With r2SCAN on PBEsol geometries, we obtain for C atoms randomly occupying interstitial sites in W (space group Im-3m, no. 229) (12.0 defects per 100 lattice sites) a density of states at the Fermi level of 0.49 states/(eV atom).

Calculations on randomly distributed substitutional Si on Ti sites in Ti (space group P6_3/mmc, no. 194) (12.0 defects per 100 lattice sites) with PBEsol yield a density of states at the Fermi level of 1.0 states/(eV atom).

Calculations on O atoms randomly occupying interstitial sites in CoSi2 (space group Fm-3m, no. 225) (2.9 defects per 100 lattice sites) with LDA on PBEsol geometries yield a density of states at the Fermi level of 0.30 states/(eV atom).

With r2SCAN on PBEsol geometries, we obtain for atomic site-swapping disorder in TiSi (space group Pnma, no. 62) (LRO parameter 0.50, ordered = 1, random = 0) (remark: run without spin, though such a defect may be magnetic; the lattice partly rebuilt itself on relaxing; a cell changed shape, which a film might not allow) a density of states at the Fermi level of 0.62 states/(eV atom) and an energy per atom relative to the perfect crystal of 0.390 eV/atom.

With RPBE on rescaled r2SCAN geometries, we obtain for a freestanding 0.64-nm-diameter nanowire oriented along the [100] direction of NiSi (space group Pnma, no. 62) (wire stoichiometry Ni7Si7, 14 atoms in the 1D unit cell) (remark: partly reconstructed from the ideal cut; functionals differ widely on its moments) a density of states at the Fermi level of 0.872 states/(eV atom).

Calculations on structurally amorphous Ir80Al20 (generated by melt quenching) with LDA on PBEsol geometries (remark: a learned potential made the glass) yield a N(E_F) of 0.89 states/(eV atom).

Calculations on a free-standing 2.32 nm thick (110) film of RuAl (space group Pm-3m) (11 atomic layers) with PBEsol on rescaled r2SCAN geometries (remark: functionals differ widely on its moments) yield a density of states at the Fermi level of 0.806 states/(eV atom).

Calculations on randomly distributed substitutional P on Mo sites in Mo (space group Im-3m, no. 229) (3.0 defects per 100 lattice sites) with PBEsol yield a density of states at the Fermi level of 0.59 states/(eV atom).